First-principles data

a slab model of the monoclinic Hf₀.₅Zr₀.₅O₂ (001) surface (P21/c, free-standing, 6 cation layers) (bare, with alternating planes of hafnium and zirconium) was studied in r2SCAN+rVV10 (remark: not checked against measurements), where its bond length averaged over cation layer 1 counting inward from the surface with the higher vacuum level E_vac equals 2.061 Å, its bond length averaged over cation layer 2 counting inward from the surface with the higher vacuum level E_vac equals 2.123 Å, its bond length averaged over cation layer 3 counting inward from the surface with the higher vacuum level E_vac equals 2.129 Å, its bond length averaged over cation layer 4 counting inward from the surface with the higher vacuum level E_vac equals 2.129 Å, its bond length averaged over cation layer 5 counting inward from the surface with the higher vacuum level E_vac equals 2.121 Å and its bond length averaged over cation layer 6 counting inward from the surface with the higher vacuum level E_vac equals 2.061 Å. a free-standing (112) film of 8 cation layers cut from tetragonal (P42/nmc) ZrO2 (indexed on a 3.6 × 3.6 × 5.2 Å cell, with 1 HCl taken up on each face per 37 Å² cell) was studied in r2SCAN+rVV10 (remark: not checked against measurements; it may have no barrier to the lower form; sensitive to the arrangement of H; only metastable), where its bond length averaged over cation layer 1 counting inward from the surface with the higher vacuum level E_vac equals 2.131 Å, its bond length averaged over cation layer 2 counting inward from the surface with the higher vacuum level E_vac equals 2.114 Å, its bond length averaged over cation layer 3 counting inward from the surface with the higher vacuum level E_vac equals 2.169 Å, its bond length averaged over cation layer 4 counting inward from the surface with the higher vacuum level E_vac equals 2.150 Å, its bond length averaged over cation layer 5 counting inward from the surface with the higher vacuum level E_vac equals 2.149 Å and its bond length averaged over cation layer 6 counting inward from the surface with the higher vacuum level E_vac equals 2.170 Å. Within r2SCAN+rVV10, a freestanding (100)-oriented nonpolar Pbcn HfO₂ thin film with a thickness of 6 cation layers (indexed using lattice parameters 4.9, 5.7 and 5.2 Å, applied biaxial strain of +1.5%, nothing adsorbed) (remark: not checked against measurements) is found to have an average bond length in cation layer 1 from the surface (averaged over both surfaces) of 2.009 Å, an average bond length in cation layer 2 from the surface (averaged over both surfaces) of 2.084 Å and an average bond length in cation layer 3 from the surface (averaged over both surfaces) of 2.086 Å.